r2SCAN predicts that an In atom (bonded to 5 O; to 6 O without the defect; 2.71 Å from the defect) at an O vacancy holding one H (charge -1; as H on metal; the missing O was bonded to 3 In; nearest metals In at 1.9 Å, In at 2.0 Å, In at 2.4 Å, In at 2.7 Å and Zn at 4.0 Å) in amorphous oxide of In and Zn in the atomic ratio 5:1 (remark: such values missed their lab check, which had only other elements; a learned potential made the glass; the structure isn't a minimum in HSE06; it may ionize in a larger cell; metals trap two of the electrons, and in HSE06 such forms are almost never as stable as charge +1) has a C_Q (e²qQ/h) of ¹¹⁵In of 233 MHz and a quadrupolar asymmetry parameter ηQ of 0.48.

HSE06 on r²SCAN geometries gives an In atom (bonded to 6 O at 2.08 to 2.34 Å) (the higher in coupling of 2 such) in amorphous oxide of In and Ga in the atomic ratio 3:1 (quenched, defect-free, sample ID 4) (remark: such values missed their lab check, which had only other elements; a learned potential made the glass) a C_Q (e²qQ/h) of ¹¹⁵In of 165 MHz.

r²SCAN with semicore states predicts that an In atom (bonded to 5 O at 2.04 to 2.25 Å) in amorphous oxide of In and Ga in the atomic ratio 1:1 (quenched, defect-free, sample ID 4) (remark: such values missed their lab check, which had only other elements; a learned potential made the glass) has a C_Q (e²qQ/h) of ¹¹⁵In of -359 MHz.

HSE06 on r²SCAN geometries gives an In atom (with a share of the trapped electrons; neighbours O at 2.17, 2.22, 2.23 and 2.27 Å; nearest metal Ga at 2.73 Å; 1.53 Å from the defect) at an O vacancy (charge 0; the missing O was bonded to 2 In and 1 Ga; nearest metals In at 1.5 Å, Ga at 1.7 Å, In at 2.5 Å, Zn at 3.2 Å and In at 3.5 Å) in low-density amorphous InGaZnO4 (5.53 g/cm³) (remark: such values missed their lab check, which had only other elements; a learned potential made the glass) a C_Q (e²qQ/h) of ¹¹⁵In of -174 MHz and a quadrupolar asymmetry parameter ηQ of 0.48.

LAK on r²SCAN geometries predicts that an In atom (bonded to 6 O; 3.24 Å from the defect) at an O vacancy holding one H (charge -1; as H on metal; the missing O was bonded to 3 In; nearest metals In at 1.8 Å, In at 1.9 Å, In at 2.1 Å, Ga at 3.5 Å and In at 3.7 Å) in amorphous In-Ga-Zn oxide (In:Ga:Zn = 3:1:1) (remark: such values missed their lab check, which had only other elements; a learned potential made the glass; it may ionize in a larger cell; metals trap two of the electrons, and in HSE06 such forms are almost never as stable as charge +1) has a C_Q (e²qQ/h) of ¹¹⁵In of -164 MHz.

LAK on r²SCAN geometries gives an In atom (bonded to 6 O; 2.64 Å from the defect) at interstitial H (charge -1; as a hydroxyl; nearest metals Ga at 2.3 Å, In at 2.6 Å, Ga at 2.7 Å, In at 3.0 Å and Ga at 3.5 Å) in amorphous In-Ga oxide (In:Ga = 2:1) (remark: such values missed their lab check, which had only other elements; a learned potential made the glass; it may ionize in a larger cell; metals trap two of the electrons, and in HSE06 such forms are almost never as stable as charge +1; includes a lasting rearrangement of the glass) a C_Q (e²qQ/h) of ¹¹⁵In of 130 MHz.

LAK on r²SCAN geometries gives an In atom (bonded to 6 O; 3.12 Å from the defect) at interstitial H (charge +1; as a hydroxyl; nearest metals Zn at 2.3 Å, Ga at 2.4 Å, Zn at 2.7 Å, In at 2.8 Å and Ga at 2.9 Å) in amorphous In-Ga-Zn oxide (In:Ga:Zn = 3:1:2) (remark: such values missed their lab check, which had only other elements; a learned potential made the glass) a C_Q (e²qQ/h) of ¹¹⁵In of -280 MHz.

r2SCAN predicts that an In atom (bonded to 6 O; 3.88 Å from the defect) at an O vacancy (charge 0; the missing O was bonded to 3 In; nearest metals In at 1.5 Å, In at 1.8 Å, In at 3.0 Å, In at 3.6 Å and In at 3.7 Å) in In2O3 in the amorphous state (remark: such values missed their lab check, which had only other elements; a learned potential made the glass) has a C_Q (e²qQ/h) of ¹¹⁵In of 116 MHz and a quadrupolar asymmetry parameter ηQ of 0.58.

LAK on r²SCAN geometries gives an In atom (bonded to 5 O; to 6 O without the defect; 2.70 Å from the defect) at an O vacancy (charge 0; the missing O was bonded to 3 In and 1 Zn; nearest metals Zn at 1.8 Å, In at 2.1 Å, In at 2.6 Å, In at 2.7 Å and Ga at 3.1 Å) in amorphous In-Ga-Zn oxide (In:Ga:Zn = 4:2:3) (remark: such values missed their lab check, which had only other elements; a learned potential made the glass) a C_Q (e²qQ/h) of ¹¹⁵In of -175 MHz.

r2SCAN gives an In atom (bonded to 6 O; 2.91 Å from the defect) at interstitial H (charge +1; as a hydroxyl; nearest metals Zn at 2.2 Å, In at 2.6 Å, In at 2.7 Å, In at 2.8 Å and In at 2.9 Å) in a-In–Ga–Zn–O with cation ratio In:Ga:Zn = 10:1:1 (remark: such values missed their lab check, which had only other elements; a learned potential made the glass) a C_Q (e²qQ/h) of ¹¹⁵In of 189 MHz and a quadrupolar asymmetry parameter ηQ of 0.38.

HSE06 on r²SCAN geometries gives an In atom (bonded to 6 O; 3.59 Å from the defect) at an O vacancy holding two H (charge 0; as two H on metals; the missing O was bonded to 2 In and 1 Zn; nearest metals Zn at 1.9 Å, In at 2.0 Å, In at 2.1 Å, In at 3.1 Å and In at 3.4 Å) in amorphous oxide of In and Zn in the atomic ratio 1:1 (remark: such values missed their lab check, which had only other elements; a learned potential made the glass; includes a lasting rearrangement of the glass) a C_Q (e²qQ/h) of ¹¹⁵In of 230 MHz.

HSE06 on r²SCAN geometries predicts that an In atom (bonded to 6 O; 3.60 Å from the defect) at an O vacancy holding two H (charge 0; as two H on metals; the missing O was bonded to 3 In and 1 Zn; nearest metals In at 2.1 Å, In at 2.1 Å, In at 2.1 Å, In at 3.3 Å and In at 3.8 Å) in a-In–Ga–Zn–O with cation ratio In:Ga:Zn = 4:1:1 (remark: such values missed their lab check, which had only other elements; a learned potential made the glass; includes a lasting rearrangement of the glass) has a C_Q (e²qQ/h) of ¹¹⁵In of 82 MHz.

r2SCAN gives an In atom (with a share of the trapped electrons; neighbours O at 2.24, 2.32, 2.48 and 2.54 Å; H at 2.06 Å; nearest metal In at 2.82 Å; 2.06 Å from the defect) at an O vacancy holding one H (charge -1; as H on metal; the missing O was bonded to 1 In and 2 Zn; nearest metals Zn at 1.8 Å, Zn at 2.0 Å, In at 2.2 Å, In at 3.2 Å and Zn at 3.3 Å) in amorphous oxide of In and Zn in the atomic ratio 1:2 (remark: such values missed their lab check, which had only other elements; a learned potential made the glass; it may ionize in a larger cell; metals trap two of the electrons, and in HSE06 such forms are almost never as stable as charge +1) a C_Q (e²qQ/h) of ¹¹⁵In of -263 MHz and a quadrupolar asymmetry parameter ηQ of 0.79.

r2SCAN predicts that an In atom (bonded to 5 O at 2.07 to 2.25 Å) in a-In–Ga–Zn–O with cation ratio In:Ga:Zn = 2:2:1 (quenched, defect-free, sample ID 1) (remark: such values missed their lab check, which had only other elements; a learned potential made the glass) has a C_Q (e²qQ/h) of ¹¹⁵In of 310 MHz and a quadrupolar asymmetry parameter ηQ of 0.33.

r2SCAN gives an In atom (bonded to 5 O; 3.98 Å from the defect) at an O vacancy holding one H (charge +1; as H on metal; the missing O was bonded to 3 In and 1 Zn; nearest metals Zn at 1.9 Å, In at 2.1 Å, In at 2.5 Å, In at 2.6 Å and Zn at 3.5 Å) in amorphous In-Ga-Zn oxide (In:Ga:Zn = 2:1:1) (remark: such values missed their lab check, which had only other elements; a learned potential made the glass) a C_Q (e²qQ/h) of ¹¹⁵In of -168 MHz and a quadrupolar asymmetry parameter ηQ of 0.60.

LAK on r²SCAN geometries predicts that an In atom (bonded to 6 O at 2.07 to 2.49 Å) in a-In–Ga–Zn–O with cation ratio In:Ga:Zn = 2:1:2 (quenched, defect-free, sample ID 3) (remark: such values missed their lab check, which had only other elements; a learned potential made the glass) has a C_Q (e²qQ/h) of ¹¹⁵In of -258 MHz.

r2SCAN predicts that an In atom (bonded to 5 O; 3.66 Å from the defect) at interstitial H (charge -1; as a hydroxyl; nearest metals In at 2.4 Å, Zn at 2.5 Å, Zn at 2.6 Å, Zn at 2.8 Å and Zn at 2.9 Å) in amorphous oxide of In and Zn in the atomic ratio 1:3 (remark: such values missed their lab check, which had only other elements; a learned potential made the glass; it may ionize in a larger cell; metals trap two of the electrons, and in HSE06 such forms are almost never as stable as charge +1; includes a lasting rearrangement of the glass) has a C_Q (e²qQ/h) of ¹¹⁵In of 134 MHz and a quadrupolar asymmetry parameter ηQ of 0.89.

r2SCAN gives an In atom (bonded to 5 O; 3.61 Å from the defect) at an O vacancy (charge +2; the missing O was bonded to 2 Ga and 1 Zn; nearest metals Zn at 2.2 Å, Ga at 2.3 Å, Ga at 2.6 Å, Zn at 3.3 Å and Zn at 3.5 Å) in a-In–Ga–Zn–O with cation ratio In:Ga:Zn = 1:2:1 (remark: such values missed their lab check, which had only other elements; a learned potential made the glass) a C_Q (e²qQ/h) of ¹¹⁵In of 310 MHz and a quadrupolar asymmetry parameter ηQ of 0.69.